| Formula | Symmetry | System | Functional | Remark | E_f [eV] |
|---|---|---|---|---|---|
| Ba2ScTaO6 | P4/mmm | neutral O interstitial, 40-atom cell, from the pure elements | DFT-r2SCAN | - | 0.88 |
| Bi₂AgPtO₆ | R3, #146 | Nᵢ⁰ center, 30-atom cell, from the pure elements | DFT-PBEsol | - | 1.94 |
| Zn₂MgSr₅ | Fmmm, #69 | Zn_Mg⁰ center, 32-atom cell, from the pure elements | DFT-HSE06 | doubtful: it includes the strain energy of another functional's geometry | -0.14 |
| Cd₅S₃Se₂ | Immm, #71 | V_S⁰ center (site 1 of 2), 30-atom cell, from the pure elements | r2SCAN-L | doubtful: it includes the strain energy of another functional's geometry | 2.71 |
| Co₇Cr | Fm-3m, #225 | V_Co⁰ center (next to 12 Co), 32-atom cell, Cr-rich | DFT-PBEsol | doubtful | 2.09 |
| GaIn₆P₄As₃ | P1, #1 | In_P⁰ center (site 3 of 4), 28-atom cell, from the pure elements | DFT-r2SCAN | - | 2.46 |
| YSeF (yttrium fluoroselenide) | Pnma, #62 | V_Se⁰ center, 24-atom cell, from the pure elements | DFT-r2SCAN | doubtful: it includes the strain energy of another functional's geometry | 4.84 |
| Zn₁₁Y₃ | C2/m, #12 | Yᵢ⁰ center, 28-atom cell, Y-rich | MACE-MPA-0 (machine-learned potential) | doubtful | 1.99 |
| Ga₃InZn₄La₂ | P-4m2, #115 | Nᵢ⁰ center, 30-atom cell, from the pure elements | DFT-PBEsol | - | 0.27 |
| LaVO₄ (lanthanum vanadate) | I4₁/a, #88 | Vac_La⁰ center, 48-atom cell, from the pure elements | DFT-r2SCAN | - | 15.76 |
| InAgSr₆ | C2/m, #12 | V_Ag⁰ center, 32-atom cell, from the pure elements | vdW-DF3-opt1 | doubtful: it includes the strain energy of another functional's geometry | 0.70 |
| ScYGe₂O₇ | C2, #5 | V_O⁰ center (site 3 of 4), 33-atom cell, from the pure elements | DFT-HSE06 | - | 3.93 |
| Ir3CuAl4 | P4/mmm | neutral N interstitial, 32-atom cell, from the pure elements | DFT-HSE06 | doubtful: it includes the strain energy of another functional's geometry | 0.65 |
| GaIr₂ | P2/m, #10 | V_Ir⁰ center (next to 2 Ga and 10 Ir), 24-atom cell, Ga-rich | DFT-r2SCAN | - | 1.26 |
| RbMnVBr6 | P312 | neutral H interstitial, 27-atom cell, from the pure elements | DFT-r2SCAN | doubtful: the reference from which the result counts may be unsound | 0.40 |
| Si4GeSn3 | Cmm2 | neutral Sn vacancy (next to 2 Si and 2 Sn), 32-atom cell, from the pure elements | DFT-PBEsol | - | 1.80 |